- rocksalt magnesium selenide: r²SCAN with spin–orbit coupling valence split off energy 0.41 eV, valence spin splitting 0.00 meV, valence spin splitting coefficient α 0.00 eV Å, conduction spin splitting 0.00 meV, conduction spin splitting coefficient α 0.00 eV Å
- 15R-zinc sulfide: r²SCAN with spin–orbit coupling valence split off energy 0.055 eV, valence spin splitting 0.00 meV, conduction spin splitting 0.00 meV
- Cu2Se3Si (space group Cc): r²SCAN with spin–orbit coupling valence split off energy 0.11 eV, valence spin splitting 4 meV, valence spin splitting coefficient α 0.21 eV Å, conduction spin splitting 1 meV, conduction spin splitting coefficient α 0.15 eV Å
- AgInSnTe4 (space group I-4): r²SCAN with spin–orbit coupling valence split off energy 0.70 eV, valence spin splitting 0.00 meV, valence spin splitting coefficient α 0.34 eV Å, conduction spin splitting 0.00 meV, conduction spin splitting coefficient α 0.34 eV Å
- GaAlP2 (space group P-4m2): r²SCAN with spin–orbit coupling valence split off energy 0.070 eV, valence spin splitting 0.00 meV, conduction spin splitting 3 meV
- rubidium astatide (space group Fm-3m): r²SCAN with spin–orbit coupling valence split off energy 3.01 eV, valence spin splitting 0.00 meV, valence spin splitting coefficient α 0.00 eV Å, conduction spin splitting 0.00 meV, conduction spin splitting coefficient α 0.00 eV Å
- Ca3NP (space group Pm-3m): r²SCAN with spin–orbit coupling valence split off energy 0.031 eV, valence spin splitting 0.00 meV, valence spin splitting coefficient α 0.00 eV Å, conduction spin splitting 0.00 meV, conduction spin splitting coefficient α 0.00 eV Å
- BaF6RbRh (space group F-43m): r²SCAN with spin–orbit coupling valence split off energy 0.23 eV, valence spin splitting 0.00 meV, conduction spin splitting 0.00 meV
- F4La2S2Sr (space group I4/mmm): r²SCAN with spin–orbit coupling valence split off energy 0.14 eV, valence spin splitting 0.00 meV, valence spin splitting coefficient α 0.00 eV Å, conduction spin splitting 0.00 meV, conduction spin splitting coefficient α 0.00 eV Å
- cubic double perovskite GaO6SbSr2: r²SCAN with spin–orbit coupling valence split off energy 0.019 eV, valence spin splitting 0.00 meV, valence spin splitting coefficient α 0.00 eV Å, conduction spin splitting 0.00 meV, conduction spin splitting coefficient α 0.00 eV Å
- As5BrCa8 (space group I-4): r²SCAN with spin–orbit coupling valence split off energy 0.22 eV, valence spin splitting 0.00 meV, conduction spin splitting 0.00 meV
- ordered Mg0.5Cd0.5S (space group Pna2_1): r²SCAN with spin–orbit coupling valence split off energy 0.064 eV, valence spin splitting 0.00 meV, valence spin splitting coefficient α 0.07 eV Å, conduction spin splitting 0.00 meV
- AsI2PZn4 (space group I-4): r²SCAN with spin–orbit coupling valence split off energy 0.47 eV, valence spin splitting 0.00 meV, conduction spin splitting 0.00 meV
- LiNaS4Y2 (space group Imma): r²SCAN with spin–orbit coupling valence split off energy 0.10 eV, valence spin splitting 0.00 meV, valence spin splitting coefficient α 0.00 eV Å, conduction spin splitting 0.00 meV, conduction spin splitting coefficient α 0.00 eV Å
- Rb4S12SrU3 (space group Im-3m): r²SCAN with spin–orbit coupling valence split off energy 0.046 eV, valence spin splitting 0.00 meV, valence spin splitting coefficient α 0.00 eV Å, conduction spin splitting 0.00 meV, conduction spin splitting coefficient α 0.00 eV Å
- Cu2I4LiNa (space group I-42m): r²SCAN with spin–orbit coupling valence split off energy 0.28 eV, valence spin splitting 0.00 meV, valence spin splitting coefficient α 0.13 eV Å, conduction spin splitting 0.00 meV
- Ac2O7Zr2 (space group Fd-3m): r²SCAN with spin–orbit coupling valence split off energy 0.081 eV, valence spin splitting 0.00 meV, valence spin splitting coefficient α 0.00 eV Å, conduction spin splitting 0.00 meV, conduction spin splitting coefficient α 0.00 eV Å
- N4Ta2Zn (space group Fd-3m): r²SCAN with spin–orbit coupling valence split off energy 0.077 eV, valence spin splitting 0.00 meV, valence spin splitting coefficient α 0.00 eV Å, conduction spin splitting 0.00 meV, conduction spin splitting coefficient α 0.00 eV Å
- BaRb2SnTe4 (space group I-42m): r²SCAN with spin–orbit coupling valence split off energy 0.43 eV, valence spin splitting 5 meV, valence spin splitting coefficient α 0.16 eV Å, conduction spin splitting 0.00 meV
- rubidium hexafluorosilicate (space group Fm-3m): r²SCAN with spin–orbit coupling valence split off energy 0.033 eV, valence spin splitting 0.00 meV, valence spin splitting coefficient α 0.00 eV Å, conduction spin splitting 0.00 meV, conduction spin splitting coefficient α 0.00 eV Å
- Rb3AsS4 (space group I-43m): r²SCAN with spin–orbit coupling valence split off energy 0.038 eV, valence spin splitting 0.00 meV, conduction spin splitting 0.00 meV
- In2S8Zn5 (space group I-4m2): r²SCAN with spin–orbit coupling valence split off energy 0.052 eV, valence spin splitting 0.00 meV, conduction spin splitting 0.00 meV
- YScSe3 (space group C2/m): r²SCAN with spin–orbit coupling valence split off energy 0.43 eV, valence spin splitting 0.00 meV, valence spin splitting coefficient α 0.00 eV Å, conduction spin splitting 0.00 meV, conduction spin splitting coefficient α 0.00 eV Å
- Ba6S2SeTe3 (space group C2/m): r²SCAN with spin–orbit coupling valence split off energy 0.64 eV, valence spin splitting 0.00 meV, valence spin splitting coefficient α 0.00 eV Å, conduction spin splitting 0.00 meV, conduction spin splitting coefficient α 0.00 eV Å
- CaTe4Y2 (space group Imma): r²SCAN with spin–orbit coupling valence split off energy 0.88 eV, valence spin splitting 0.00 meV, valence spin splitting coefficient α 0.00 eV Å, conduction spin splitting 0.00 meV, conduction spin splitting coefficient α 0.00 eV Å
- AlGaLi2Se4 (space group I-4): r²SCAN with spin–orbit coupling valence split off energy 0.39 eV, valence spin splitting 0.00 meV, valence spin splitting coefficient α 0.14 eV Å, conduction spin splitting 0.00 meV
- GeMg2P4Sn (space group I-4): r²SCAN with spin–orbit coupling valence split off energy 0.072 eV, valence spin splitting 0.00 meV, conduction spin splitting 12 meV
- MgH2Cl2 (space group C2/m): r²SCAN with spin–orbit coupling valence split off energy 0.13 eV, valence spin splitting 0.00 meV, valence spin splitting coefficient α 0.00 eV Å, conduction spin splitting 0.00 meV, conduction spin splitting coefficient α 0.00 eV Å